AlCo5IrMo [Amm2], -1% biaxial strain in the (100) plane | rSCAN (remark: doubtful: the average over energy may be far from the value at the Fermi level itself, and can even change the other way) | density of states N(E) averaged over approximately EF ± 0.2 eV: 1.097 states/eV per atom
Zr2HfSTe5 [Cm] | LDA | density of states N(E) averaged over approximately EF ± 0.2 eV: 0.249 states/eV per atom
Pd5Cu3 [P4/mmm] | OFR2 | density of states N(E) averaged over approximately EF ± 0.2 eV: 1.103 states/eV per atom
Cu4Nb [I4/m] | PBEsol | density of states N(E) averaged over approximately EF ± 0.2 eV: 0.655 states/eV per atom | elastic tensor component C11: 235.5 GPa | elastic tensor component C12: 161.0 GPa | elastic tensor component C13: 142.3 GPa | elastic tensor component C33: 243.1 GPa | elastic tensor component C44: 49.13 GPa
Hf4C3S [Cmmm] | LDA (VWN) | density of states N(E) averaged over approximately EF ± 0.2 eV: 0.242 states/eV per atom
Co8W [I4/mmm] | PBEsol | density of states N(E) averaged over approximately EF ± 0.2 eV: 1.218 states/eV per atom | spin polarisation in the vicinity of the Fermi level: -53.56 % | polycrystalline shear modulus in the Voigt-Reuss-Hill approximation: 125.9 GPa | VRH-averaged elastic modulus E: 324.6 GPa | elastic tensor component C11: 456.8 GPa | elastic tensor component C12: 100.1 GPa
In3Hf5 [Cmmm] | r2SCAN | density of states N(E) averaged over approximately EF ± 0.2 eV: 0.667 states/eV per atom
AgPt4Sr2Sb3 [P-4m2], -1.5% uniaxial strain along [001] | OFR2 (remark: doubtful) | density of states N(E) averaged over approximately EF ± 0.2 eV: 0.368 states/eV per atom
ZnSe2 [Fm-3m] | WC | density of states N(E) averaged over approximately EF ± 0.2 eV: 0.576 states/eV per atom | ⟨vF⟩: 8.970 10⁵ m/s
AuNb4 [Fmmm], +2.4% uniaxial strain along [001], other dimensions held | PBEsol | density of states N(E) averaged over approximately EF ± 0.2 eV: 0.869 states/eV per atom | elastic strain energy: 7.374 meV/atom | uniaxial stress (+ tensile, − compressive): 6.441 GPa
RuSmGe [P4/nmm], on the lattice of SmFeGe | HSE06 | density of states N(E) averaged over approximately EF ± 0.2 eV: 0.416 states/eV per atom | spin polarisation in the vicinity of the Fermi level: 10.34 % | largest atomic spin magnetic moment: 5.355 μB
TlU2Se6 [Immm], +1.2% biaxial strain in the (001) plane | HSE06 | density of states N(E) averaged over approximately EF ± 0.2 eV: 0.083 states/eV per atom | spin polarisation in the vicinity of the Fermi level: 3.85 % | largest atomic spin magnetic moment: 1.942 μB
LaGe [Cmcm] | LDA | density of states N(E) averaged over approximately EF ± 0.2 eV: 0.890 states/eV per atom | ⟨vF⟩: 3.063 10⁵ m/s
ordered NbW0.5Mo0.5 [P4/mmm] | rSCAN | density of states N(E) averaged over approximately EF ± 0.2 eV: 0.604 states/eV per atom | ⟨vF⟩: 7.403 10⁵ m/s
Pd4MnTi3 [P4/mmm], -2.4% biaxial strain in the (001) plane, other dimensions held | r2SCAN+rVV10 | density of states N(E) averaged over approximately EF ± 0.2 eV: 0.529 states/eV per atom
PbHf5 [Cmmm], on the lattice of Nb5Pb | TM | density of states N(E) averaged over approximately EF ± 0.2 eV: 1.235 states/eV per atom